crystal & space group & case & functional & remark & result \\
\hline
cubic ZrC & Fm-3m & Si dopant on a C site & r2SCAN & - & Bader charge of Si -1.32 e; magnetic moment of Si 0 μB; relaxation volume 11.8 Å³; shortest Si-Zr distance 2.50 Å \\
SiO$_2$ (amorphous, 4.1 surface OH per nm²) & - & Si atom (in C3H9OSi; bonded to H, O and C, and to O of the surface) of the adsorbed product of the step O-H* + SiHMe(OEt)2 → O-SiHMe(OEt)* + EtOH, adsorption density 0.69 nm⁻² & r²SCAN on r²SCAN+rVV10 geometries & one small patch, and a learned potential made the glass; the surface is metastable, as it has a lower form; the product may have lower forms & Bader charge of Si (ground state) 2.96 e; Bader charge of Si (with the core hole, counting its charge) 2.58 e; adsorbate's gain of Bader electrons with the core hole (which overstates the charge transfer) 0.22 \\
4H-SiC & - & Al dopant on a Si site adjacent to a Cl dopant on a C site, 4H, charge +2, sites Si[4 C, 1.88–1.89 Å] and C[4 Si, 1.89 Å] & r2SCAN & - & Bader charge of Si (one atom 4.4 Å from the defect's centre) 2.74 e \\
F-capped Si(111) with F bonded 1:1 to the top-layer Si atoms & - & surface Si atom (bonded to 3 Si, and to Cl of the adsorbate; 1.6 Å below the adsorbate-free surface's top heavy atom) beside reacted ZrCl4 (split into Cl3FZr (with F from the slab, on F) and Cl (on Si)), adsorption density 0.87 nm⁻² & r²SCAN on r²SCAN+rVV10 geometries & an idealized termination; other products may be lower & Bader charge of Si (ground state) 0.65 e; Bader charge of Si (with the core hole, counting its charge) -0.57 e \\
AlN(0001) with a 3:4 ratio of adsorbed F to top-layer Al & - & Si atom (in ClH2Si; bonded to 2 H and Cl, and to F of the surface) of reacted SiH2Cl2 (split into ClH2Si (on Al and F) and Cl (on Al)), adsorption density 1.00 nm⁻² & r²SCAN on r²SCAN+rVV10 geometries & the slab has an unscreened polarization field; other products may be lower & Bader charge of Si (ground state) 2.81 e; Bader charge of Si (with the core hole, counting its charge) 2.18 e; adsorbate's gain of Bader electrons with the core hole (which overstates the charge transfer) 0.25 \\